Task: estimate the LC-ωPBE result for BaAgO4 (barium silver oxide) (P-1, triclinic).
Answer: elastic Debye temperature 256.4 K

Q: What does HSE06 give for AuSr2O2Br (R-3m, rhombohedral) (lattice fixed to that of Sr2AuO2Cl)?
A: The calculated smallest direct gap is 3.648 eV.

Q: What does r²SCAN give for Cu3BiS4 (copper bismuth sulfide) (P-43m, cubic) (remark: doubtful)?
A: The lowest optical phonon at the zone centre (negative if imaginary) is 57.55 cm⁻¹.

Q: What does HSE06 give for BiInO3 (bismuth indium oxide) (Pmc21, orthorhombic)?
A: The formation energy is -1.30 eV per atom.

Task: estimate the MACE-MPA-0 (machine-learned potential) result for CuPSe (Pmn21) (remark: without LO-TO splitting).
Answer: highest zone-center phonon frequency 302 cm⁻¹

Q: What does LDA give for Ti3S (R-3c) (remark: doubtful: it includes the strain energy of another functional's geometry)?
A: The formation energy is -0.71 eV per atom.

Q: What does PBEsol give for intermetallic NiCuZnAl (P4mm, tetragonal) (lattice fixed to that of PdCuZnAl)?
A: The density of states within about 0.2 eV of the Fermi level is 0.361 states/eV per atom, the mean Fermi velocity is 7.912 10⁵ m/s, the Drude plasma energy (mean over directions) is 7.244 eV, the Drude plasma energy (in the basal plane) is 7.274 eV, the Drude plasma energy (along c) is 7.184 eV and the resistivity times mean free path, ρλ (mean over directions) is 8.222 10⁻¹⁶ Ω m².

Q: What does PBEsol give for ScMo2B6 (P6/mmm)?
A: The volume is 8.8 Å³ per atom.